DFT results

MoCl5 adsorbed on a full inhibitor layer of 2,2,6,6-tetramethyl-3,5-heptanedione (enol) (bound by Hthd + NH2* → C11H19O2* + NH3; 1.7 per nm²), less one molecule per cell, on amorphous Si3N4 surface with 4.3 NH2 nm⁻² and 4.3 NH nm⁻² (1.16 nm² of surface per supercell) was studied in transition-state theory on HSE06-D3(BJ)//r2SCAN+rVV10 (remark: not checked against measurements; its electronic state is in doubt; one patch of a glass that a learned potential made; the adsorbed precursor is ionized, so this holds only at about one per cell; the reference layer relaxed to a lower form; the slab has a lower form; with estimated vibrations), where its Arrhenius activation energy Ea,des for desorption of the intact molecule, T = 400 °C equals 0.93 eV, its log10 of the first-order rate constant for molecular desorption in s⁻¹ at 250 °C equals 7.5, its log10 of the first-order rate constant for molecular desorption in s⁻¹ at 400 °C equals 9.6 and its log10 of the first-order rate constant for molecular desorption in s⁻¹ at 550 °C equals 10.8.

a two-atom system of uncharged Cr and Rb in free space (lowest electronic state found, relative to the separated-atom limit) was studied in scalar-relativistic PBE0 (remark: not checked against measurements), where its energy relative to the separated atoms at R = 2 Å equals 2.774 eV, its energy relative to the separated atoms at R = 2.2 Å equals 1.360 eV, its energy relative to the separated atoms at R = 2.4 Å equals 0.555 eV, its energy relative to the separated atoms at R = 2.6 Å equals 0.062 eV and its energy relative to the separated atoms at R = 2.8 Å equals -0.244 eV.

gaseous ZnCl(py) (name: chloro(pyridine)zinc) was studied in ωB97M-V//ωB97X-D3(BJ) (remark: not checked against measurements), where its IP_ad equals 5.57 eV.

Within optB88-vdW//r2SCAN+rVV10, the reaction WCl5 → WCl4* + Cl* (with one of the surface's O pulled off it and onto the W, so that the unit has no bond to the surface) on model native oxide of Cu: Cu2O(100), bridging OH coverage 5.6 per nm² (1.43 nm² of surface per supercell) (remark: not checked against measurements; other bonds change too) is found to have a reaction energy before product desorption, relative to the separated reactants of -2.15 eV.

the gas-phase dissociative electron attachment e⁻ + InCl2(OEt) → InCl2⁻ + OEt was studied in B2GP-PLYP-D3(BJ)//ωB97X-D3(BJ) (remark: not checked against measurements; a structure keeps a stray imaginary mode), where its reaction threshold energy from thermochemistry at 0 K equals -0.42 eV.

a two-atom system of uncharged N and Se in free space (lowest electronic state found, classical scattering, repulsive part of the potential, N projectile on a stationary Se target, lab-frame energy) was studied in scalar-relativistic r2SCAN (remark: not checked against measurements), where its elastic stopping cross section at 118 eV equals 74.0 eV Å², its elastic stopping cross section at 353 eV equals 128 eV Å², its elastic stopping cross section at 1177 eV equals 195 eV Å² and its elastic stopping cross section at 3532 eV equals 256 eV Å².

Within ωB97X-D3(BJ), ligand exchange between In(CH3)3 and SiH3N(CH3)2 to give In(N(CH3)2)(CH3)2 and SiH3CH3 in the gas phase is found to have an entropy of activation at 298 K with respect to the free reactants (singlet channel, 1 bar standard state) of -216.7 J/(mol K) and a change in zero-point energy on going from the free reactants to the singlet transition state of 10.6 kJ mol⁻¹.

Within r2SCAN+rVV10, the reaction C4H7O* → C3H7* + CO* at a full inhibitor layer of butanal (bound by butanal → C4H7O* + H*; 3.8 per nm²) on pristine C54-TiSi2(001) (1.57 nm² of surface per supercell) (remark: the slab has a lower form) is found to have a transition-state distance of the cleaved C-C bond of 2.30 Å, a lower bound on the imaginary frequency of the transition state of 353 cm⁻¹ and a ΔE_ZPE‡ of -0.07 eV.

Within r2SCAN with a full core hole, an O atom (neighbours Ga at 1.90 Å (which has 4 O), Ga at 2.03 Å (5 O), In at 2.11 Å (4 O)) in amorphous InGaZnO4 (cooled at 3 K/ps) (defect-free, quenched sample 1, 1 eV broadening, energy scale calibrated to ZnO's measured peak) (remark: such values missed their lab check; a learned potential made the glass) is found to have a photon energy at which the O K-edge absorption cross section first reaches 0.25 Mb of 531.96 eV, a center of gravity of the O K-edge absorption from 528 to 548 eV of 538.33 eV, a photon energy of the 1st of 2 absorption maxima at the oxygen K edge of 534.7 eV and an O K-edge NEXAFS peak energy (2nd peak out of 2) of 537.4 eV.

Within r2SCAN on r2SCAN+rVV10 geometries, an O atom (in O3Ru; bonded to Ru, and to Si of the surface) of reacted RuO4 (split into O3Ru (on Ge and Si) and O (on Si)) on Si0.5Ge0.5(100)-(2×1):H with one H per dimer atom (surface coverage 0.82 nm⁻²) (remark: one random arrangement of the alloy; other products may be lower) is found to have an O Bader charge (ground state) of -1.31 e, a final-state partial charge on O from Bader analysis, including the charge of the core hole of -0.81 e and a Bader electron gain ΔN of the adsorbate in response to core ionization (overestimates the transferred charge) of 0.44.

the gas-phase reaction InMe2(OH) → InMe2 + OH was studied in a collision-limit estimate on PBE0-D3(BJ) (remark: not checked against measurements), where its upper-limit estimate of log10(k∞ / s⁻¹) at T = 200 °C equals -23.6, its upper-limit estimate of log10(k∞ / s⁻¹) at T = 300 °C equals -16.4 and its upper-limit estimate of log10(k∞ / s⁻¹) at T = 400 °C equals -11.3.

Within r2SCAN + a Boltzmann size-effect model, Pd2MgCa2 (space group No. 71) (single-crystalline, (100) top surface, I ∥ [010], specularity parameter p = 0 at all surfaces) (remark: not checked against measurements; its bulk resistivity comes from a calculation that missed its lab check) is found to have a film resistivity ρ at t = 5 nm, T = 295 K of 17.3 μΩ·cm, a film resistivity ρ at t = 10 nm, T = 295 K of 12.7 μΩ·cm and a film resistivity ρ at t = 20 nm, T = 295 K of 10.1 μΩ·cm.

Within r2SCAN+rVV10, one Y atom on free-standing monolayer h-BN with a single B vacancy (where it lands) (remark: this method missed its lab check) is found to have a distance from the sheet's mid-plane of 1.59 Å.

Within transition-state theory on PBEsol with r2SCAN+rVV10's prefactor, H_1 on Cu(110) (remark: the same calculation in r2SCAN+rVV10 missed its lab check on barriers) is found to have a single-path hopping rate in the most favorable direction at 25 °C of 1.6e+11 s⁻¹, a single-path hopping rate in the most favorable direction at 100 °C of 4.1e+11 s⁻¹ and a single-path hopping rate in the most favorable direction at 250 °C of 1.2e+12 s⁻¹.

Within HSE06, F on O's site next to a vacancy of O in monoclinic HfO2 (space group P21/c) (on the O site with 4 Hf neighbours at a mean 2.20 Å and the O site with 3 Hf neighbours at a mean 2.08 Å, net spin 1 μB at charge +2 and 0 μB at charge +1, in a metastable form at charge +2) (remark: the pair isn't bound at some charges; such energies were too low in their lab check) is found to have a vertical emission energy for recombination of a conduction band electron with the defect in charge state +2 of 1.31 eV and a vertical photoionization energy for electron emission from charge state +1 of 3.31 eV.

Within LAK, CuHf2Ge4 (space group No. 63) (relaxed using the r2SCAN functional, c the shortest axis and b the longest) is found to have a Fermi velocity averaged over the Fermi surface of 6.47 ×10⁵ m/s.

the gas-phase reaction Ru(CO)4(thf) → Ru(CO)4 + THF (thf: tetrahydrofuran) was studied in a collision-limit estimate on CCSD(T)//PBE0-D3(BJ) (remark: not checked against measurements), where its upper-limit estimate of log10(k∞ / s⁻¹) at T = 200 °C equals 11.7 and its upper-limit estimate of log10(k∞ / s⁻¹) at T = 300 °C equals 12.9.

the reaction Mo((CH3)3CN)2(N(CH3)2)2* → Mo(CH3C(CH2)(CH3)N)((CH3)3CN)(N(CH3)2)2* + H* on Mo(110) precovered with 3.4 N(CH3)2 per nm² (slab area 1.75 × 10⁻¹⁴ cm² per cell) was studied in RPBE//rev-vdW-DF2 (remark: the layer rearranges into a higher form than its reference, and a lower one may exist; it binds differently on the clean surface), where its transition-state energy relative to that on the clean surface, both referenced to the gas phase equals 6.16 eV.

Within r2SCAN+rVV10, bare α-quartz SiO2(0001), closed by siloxane bridges (remark: a thin slab's edges, which may be those of its other face) is found to have a CBM vs. vacuum of -2.25 eV.

The reaction HF(g) → HF(surface, split or whole) on hydroxylated MgO (111) facet (initially 13.1 bridging OH/nm²) at a surface uptake of 6.6 HF/nm² (periodic surface cell, 0.92 nm² in area) was studied in HSE06//r2SCAN+rVV10 (remark: not checked against measurements; a rebuilt layer, which a real surface needn't reach), where its cumulative average reaction energy up to this coverage, starting from zero equals -1.37 eV and its avg. reaction energy, initial coverage 4.4 nm⁻², final coverage as stated equals -1.28 eV.

A surface Rh atom (bonded to 9 Rh, and to Cl of the adsorbate; 0.1 Å above the adsorbate-free surface's top heavy atom) beside intact adsorbed HCl on bare Rh(111) surface (surface coverage 1.01 nm⁻²) was studied in RPBE ΔSCF on r2SCAN+rVV10 geometries (remark: at best metastable, as a reacted form is lower), where its Fermi-referenced Rh 3d5/2 XPS binding energy calibrated to a single measured peak equals 306.89 eV and its Rh 3d5/2 chemical shift referenced to the substrate's own Rh 3d5/2 line equals -0.33 eV.

the Si(NH2)3-OSiH3 + F⁻ reaction in water (Si–O cleavage, silicon oxynitride cluster model) (3 additional explicit H₂O, etchant at 1 mol L⁻¹, associative reaction path) was studied in ωB97M-V/C-PCM//B3LYP-D4 (remark: this method missed its lab check), where its Gibbs free energy of association of the separated reactants into the reactant complex at 25 °C equals 43.7 kJ mol⁻¹, its Gibbs free energy of the first transition state (Si-F bond formation) relative to the separated reactants at 25 °C equals 56.0 kJ mol⁻¹, its free energy of the adduct intermediate relative to the isolated reactants at 25 °C equals 33.6 kJ mol⁻¹, its G(TS2) − G(separated reactants) for the Si–O bond-breaking step at 25 °C equals 71.4 kJ mol⁻¹ and its free energy of the product complex with respect to the isolated reactants at 25 °C equals 12.5 kJ mol⁻¹.

gaseous Hf(OMe)⁺ (singlet, cation of: methoxohafnium) was studied in ωB97X-D3(BJ), where its R_Hf–O equals 1.794 Å.

the reaction BH3* + Cl* → BH2* + HCl* on the Ir(111) surface was studied in rev-vdW-DF2 (remark: this method missed its lab check; only an estimate, as no saddle converged; the top lies below the separated reactants or products), where its Ea relative to separately adsorbed reactants equals 1.14 eV.

the gas-phase ion-pair formation e⁻ + thd → (CH3)3CCCHC(O)C(CH3)3⁺ + O⁻ + e⁻ (parent molecule: the neutral radical of the 2,2,6,6-tetramethyl-3,5-heptanedionato ligand) was studied in r2SCAN-D4//ωB97X-D3(BJ) (remark: not checked against measurements), where its reaction threshold energy from thermochemistry at 0 K equals 10.75 eV.

Within r2SCAN-D4//ωB97X-D3(BJ), the gas-phase dissociative ionization e⁻ + BMe2(OH2) → BMe2 + H2O⁺ + 2 e⁻ (remark: not checked against measurements) is found to have a reaction threshold energy from thermochemistry at 0 K of 12.59 eV.

a two-atom system of uncharged Re and Bi in free space (lowest electronic state found, classical scattering, repulsive part of the potential, vs. center-of-mass energy) was studied in scalar-relativistic MP2 (remark: not checked against measurements), where its cross section for momentum transfer at an energy of 100 eV equals 6.15 Å² and its cross section for momentum transfer at an energy of 300 eV equals 4.03 Å².

one Ca atom on free-standing graphene with a divacancy whose 4 rim atoms each carry one H (where it lands, in a periodic sheet of 74 atoms) was studied in r2SCAN+rVV10, where its work function Φ from the vacuum level on the atom's side equals 3.14 eV.

An In atom (bonded to 6 O; 2.89 Å from the defect) at an O vacancy holding two H (charge +2; as one H on metal and a hydroxyl; the missing O was bonded to 1 In, 1 Ga and 2 Zn; nearest metals In at 2.0 Å, Zn at 2.2 Å, Zn at 2.4 Å, Ga at 2.6 Å and Zn at 3.5 Å) in amorphous In-Ga-Zn-O (In:Ga:Zn = 1:1:2) was studied in HSE06 on r2SCAN geometries (remark: such values missed their lab check, which had only other elements; a learned potential made the glass; includes a lasting rearrangement of the glass), where its C_Q (e²qQ/h) of ¹¹⁵In equals 235 MHz.

Within r2SCAN+rVV10, Ge-doped monoclinic Hf0.5Zr0.5O2 (P21/c) with 6.25% of cation sites doped and uncompensated O vacancies on 1.56% of O sites (fully relaxed Hf15Zr15Ge2O63 supercell, one special quasi-random structure) is found to have an average Born effective charge of Ge of 3.62 e, an average Born effective charge of Hf of 5.16 e, an average Born effective charge of Zr of 5.26 e and an average Born effective charge of O of -2.60 e.

A Zn atom (bonded to 4 O; 3.35 Å from the defect) (the lower in coupling of 2 such) at an O vacancy (charge +2; the missing O was bonded to 1 In and 3 Zn; nearest metals Zn at 1.7 Å, In at 2.0 Å, Zn at 2.6 Å, Zn at 3.1 Å and Zn at 3.2 Å) in indium zinc oxide (amorphous, 1 In per 3 Zn) was studied in HSE06 on r2SCAN geometries (remark: such values missed their lab check; a learned potential made the glass), where its C_Q (e²qQ/h) of ⁶⁷Zn equals 16.0 MHz.

PtCaGe (space group No. 62) (crystal structure from r2SCAN, cell edges b, a, c in order of increasing length) was studied in HSE06, where its specific Sharvin conductance, (111) plane equals 0.455 ×10¹⁵ S/m².